DFT results

formula & space group & case & theory & remark & result \\
\hline
hydrogen interstitial in low-density a-InGaZnO$_4$ with a density of 5.24 g cm⁻³ & - & - & HSE06 & a learned potential made the glass; not checked against measurements & σ(E$_m$,min) over sites, proton hop to another O, q = +1 0.32 eV \\
HfSiO$_4$/Si(001) & - & mean line of the regular Hf atoms inside the amorphous HfSiO4 in a stack & HSE06 ΔSCF & one small model of the interface & difference of the Hf 4f binding energy from that of gaseous HfF4 (the solid's counted from the valence band maximum of Si, and the gas's from the vacuum level) -8.24 eV \\
amorphous InGaZnO_x (In/Ga/Zn molar ratio 10/1/1) & - & Zn atom (bonded to 4 O; to 5 O without the defect; 2.09 Å from the defect) at an O vacancy (charge +2; the missing O was bonded to 3 In and 1 Zn; nearest metals Zn at 2.1 Å, In at 2.2 Å, In at 2.3 Å, In at 2.3 Å and Ga at 3.4 Å) & r2SCAN & such values missed their lab check; a learned potential made the glass & ⁶⁷Zn quadrupolar coupling constant C_Q 17.6 MHz; asymmetry η$_Q$ of the quadrupole coupling tensor 0.38 \\
Al at the Σ11 (113)[1-10] symmetric tilt grain boundary in bcc Mo & - & substituting for Mo, 3.04 solute atoms per nm² & r2SCAN & - & d$_{min}$(Al-Mo) 2.55 Å; q$_{Bader}$(Al solute) 1.26 e; extra boundary-normal displacement of the grains compared with the clean boundary (positive = expansion) -0.07 Å \\
amorphous SiO$_2$ bearing 4.1 fluorine atoms per square nanometer & - & reaction F* + HfCp(NMe2)3 → NMe2* + Hf(C5H5)F(NMe2)2 (HfCp(NMe2)3 = (cyclopentadienyl)tris(dimethylamido)hafnium), lateral cell area 1.45 nm², under 10 Pa of gas & transition-state theory on rev-vdW-DF2//r²SCAN+rVV10 & this method missed its lab check on sticking probabilities; a higher saddle may lie on the way; a lower path may exist; one patch of a glass that a learned potential made; the slab has a lower form & log10(k_−1/s⁻¹) for the reverse step at 250 °C 6.0; log10 of the reaction probability per impingement at T = 250 °C -2.8 \\
free pair of neutral chlorine atoms & - & lowest-energy state found, zero impact parameter, as a function of c.m. collision energy & scalar-relativistic PBE0 & not checked against measurements & r$_{min}$ at 1 eV 1.574 Å; r$_{min}$ at 3 eV 1.507 Å; r$_{min}$ at 10 eV 1.367 Å; r$_{min}$ at 30 eV 1.184 Å; r$_{min}$ at 100 eV 0.945 Å; r$_{min}$ at 300 eV 0.682 Å \\
CF2 adsorbed on Si(111), with one H on each top Si atom & - & coverage 0.87 per nm², intact & r²SCAN+rVV10 & at best metastable, as a reacted form is lower in r2SCAN+rVV10 & min. nonbonded d(C···H), C in adsorbate, H in surface 2.51 Å; largest change in C-F bond length on adsorption 0.001 Å \\
HfZrO4 & Pc & N on O's site, polar orthorhombic phase, Hf and Zr in alternate (001) planes, charge 0, spin 1/2, on the O site with 2 Hf and 1 Zr at a mean 2.11 Å, about C1 symmetry, nucleus: N with 2 Hf at 2.10 to 2.18 Å and 1 Zr at 2.20 Å, part of the defect and with the most spin & HSE06 & this charge is never the stable one & PAW-sphere p spin population of the atom 0.521 electrons \\
non-crystalline In-Ga oxide of metal composition In:Ga = 2:1 & - & In atom (neighbours O at 2.09, 2.14, 2.18, 2.26 and 2.31 Å; nearest metal Ga at 3.18 Å; 2.24 Å from the defect) at an O vacancy (charge +1; the missing O was bonded to 2 In and 1 Ga; nearest metals Ga at 1.8 Å, In at 2.2 Å, In at 2.6 Å, In at 3.2 Å and In at 3.4 Å) & LAK on r²SCAN geometries & a learned potential made the glass; it may ionize in a larger cell; this form is never the stable one in HSE06 & s-projected atomic spin population (PAW sphere) 0.025 electrons; atomic p spin population (PAW sphere) 0.020 electrons; d-orbital spin population in the atom's PAW sphere 0.009 electrons \\
ZrO2 & P42/nmc & B on Zr's site & r2SCAN & - & boron Bader net charge at a total defect charge of +3 2.41 e; boron Bader net charge at a total defect charge of -1 2.41 e \\
W-doped polar orthorhombic (Pca2_1) HfO$_2$ with W on 12.5% of the cation sites and compensating vacancies on 6.25% of the cation sites & - & zero stress, single Hf$_{26}$W$_4$O$_{64}$ SQS cell, homogeneous polarization switching with polar and spacer layers interchanged & PBEsol & the same calculation in r2SCAN+rVV10 missed its lab check; real films switch at far lower fields & E$_c$ (intrinsic, max. path slope, forward) 11.3 MV/cm; intrinsic coercive field from max. dE/dP along the path, backward switching 8.1 MV/cm \\
zincblende aluminum arsenide & F-43m & - & HSE06 (partly with r²SCAN force constants) + 3- and 4-phonon and isotope scattering & not checked against measurements & mean phonon relaxation rate 1/τ (T = 300 K, f = 0.5 THz) 0.98 ns⁻¹; mean phonon relaxation rate 1/τ (T = 300 K, f = 1 THz) 3.2 ns⁻¹; mean phonon relaxation rate 1/τ (T = 300 K, f = 1.5 THz) 4.4 ns⁻¹; mean phonon relaxation rate 1/τ (T = 300 K, f = 2 THz) 7.2 ns⁻¹; mean phonon relaxation rate 1/τ (T = 300 K, f = 3 THz) 19 ns⁻¹; mean phonon relaxation rate 1/τ (T = 300 K, f = 4 THz) 47 ns⁻¹ \\
the bcc Mo(110) / about 7 Å of melt-quenched MoO2 / hcp Ru(0001) junction & - & the lowest in energy of 3 small samples, listed from the bottom up, matched at 14:15 surface cells, strained by up to 1.4%, each crystal's close-packed rows turned from the last one's by 11° & r²SCAN + Landauer transport & this method missed its lab check on sharp joins of pure metals; a learned potential made the glass; the film has reacted with the leads & areal resistance 9.11 fΩ m²; mean electron reflection probability for incidence from the lower Mo 91.4 %; average reflection probability R for electrons incident from the upper Ru side 93.9 %; conductance per area from the Landauer formula 0.1016 ×10¹⁵ S/m² \\
reaction Al(dmap)Cl* → AlCl* + dmap* on Al-terminated θ-CuAl2(001) & - & dmap: 1-dimethylamino-2-propoxide & rev-vdW-DF2 & this method missed its lab check; DFT didn't follow the whole path & forward barrier E$_a$,fwd, referenced to the adsorbed reactant 1.11 eV \\
AlH$_2$(CH$_3$CH(CH$_3$)O) adsorbed at the Al-terminated (110) face of Al$_3$Ti & - & - & rev-vdW-DF2 & this method missed its lab check & binding energy to the surface (negative if bound) -2.38 eV; E$_f$ (vs. Al(s), CH$_4$(g), H$_2$O(g), H$_2$(g)) -0.18 eV \\
(0001) surface of LaF$_3$ & - & ligand transfer F* + In(CH3)3 → CH3* + InF(CH3)2, which hands CH3 to a top La atom (originally bonded to 9 F), cell area 1.33 nm² & rev-vdW-DF2//r²SCAN+rVV10 & r2SCAN+rVV10 missed its lab check on barriers; no saddle was found & barrier height measured from the adsorbed state 2.40 eV \\
gas-phase reaction Ru(vtms)(CO)4 → Ru(CO)4 + SiMe3(vinyl) & - & vtms: vinyltrimethylsilane & a collision-limit estimate on ωB97M(2)//PBE0-D3(BJ) & not checked against measurements & log10 of the upper-bound first-order rate constant (s⁻¹) in the high-pressure limit at 200 °C 4.3; log10 of the upper-bound first-order rate constant (s⁻¹) in the high-pressure limit at 300 °C 7.1; log10 of the upper-bound first-order rate constant (s⁻¹) in the high-pressure limit at 400 °C 9.0 \\
amorphous In-Zn oxide (In:Zn = 2:1) & - & O atom (bonded to 1 In and 3 Zn; 3.61 Å from the defect) at interstitial H (charge -1; as a hydroxyl; nearest metals Zn at 2.5 Å, Zn at 2.6 Å, In at 2.6 Å, In at 2.6 Å and In at 2.8 Å) & r2SCAN & such values missed their lab check; a learned potential made the glass; it may ionize in a larger cell; metals trap two of the electrons, and in HSE06 such forms are almost never as stable as charge +1; includes a lasting rearrangement of the glass; the sign means little, as η is near 1 & electric quadrupole coupling constant C_Q of the O-17 nucleus 1.73 MHz; asymmetry η$_Q$ of the quadrupole coupling tensor 0.96 \\
wurtzite BeO & P63mc & Zn on Be's site, neutral & PBEsol & - & nearest-neighbor Zn–O distance (3 O atoms) 1.87 Å; radial force constant k$_r$ between Zn and each of its 3 nearest O neighbours 12.2 eV/Å²; interatomic distance r(Zn–O) to the 4th closest O atom 1.88 Å; Zn–O stretching force constant for the 4th nearest O atom 11.4 eV/Å² \\
gaseous ClF5 & - & name: chlorine pentafluoride & ωB97X-D3(BJ) & - & zero-point energy correction 0.391 eV; ω$_{min}$ (harmonic) 292 cm-1; highest harmonic vibrational frequency 782 cm-1 \\
amorphous Ta$_2$O$_5$ surface with an OH density of 4.7 nm⁻² & - & reaction O-H* + Hf(NMe2)4 → O-Hf(NMe2)3* + HNMe2 (Hf(NMe2)4 = tetrakis(dimethylamido)hafnium) at a full inhibitor layer of butanethiol (bound by BuSH + OH* → C4H9S* + H2O; 3.1 per nm²), lateral cell area 1.27 nm², under 10 Pa of gas & transition-state theory on HSE06-D3(BJ)//r²SCAN+rVV10 & not checked against measurements; from a constrained structure, not a true saddle; one patch of a glass that a learned potential made; the slab has a lower form; with estimated vibrations & log10 of the rate constant from the adsorbed state in s⁻¹ at 250 °C 5.4 \\
adsorbate-free cubic-phase TaN(100) with structural distortion & - & surface Ta atom (bonded to 5 N, and to O of the adsorbate; 0.5 Å below the adsorbate-free surface's top heavy atom) beside reacted H2O (split into OH (on Ta) and H (on N)), θ = 0.65 nm⁻² & PBEsol ΔSCF on r²SCAN+rVV10 geometries & its lab check passed, but had no case like this; the thin slab distorts; the surface is metastable, as it has a lower form; the slab is probably too thin, so it may be 0.4 eV off; other products may be lower & binding energy offset of the tantalum 4f7/2 photoemission peak from the substrate's own peak 0.34 eV \\
conversion of Zn(OH)(OGa(OH)$_2$(H$_2$O))(H$_2$O)$_2$ into GaCl(OH)$_2$(H$_2$O) and Zn(OH)$_2$(H$_2$O)$_2$ by reaction with HCl in water & - & un-ionized molecules at 1 M in pure water, without explicit solvation & ωB97M-V/SMD//B3LYP-D4 & checked against only a few measurements & change in Gibbs energy on reaction at 25 °C -0.3 kJ/mol; reaction electronic energy 23.0 kJ/mol \\
reactant-complex minimum on the gas-phase potential energy surface for MoO$_2$Br$_2$ + HOSiH$_2$OSiH$_2$OH → MoO$_2$(OSiH$_2$OSiH$_2$OH)Br + HBr & - & singlet; second reactant: a molecular model of a pair of neighbouring silanols; surface modeled: silica & PBE0-D3(BJ)//ωB97X-D3(BJ) & not checked against measurements & relative enthalpy at 298 K (vs. separated reactants) -61.4 kJ/mol \\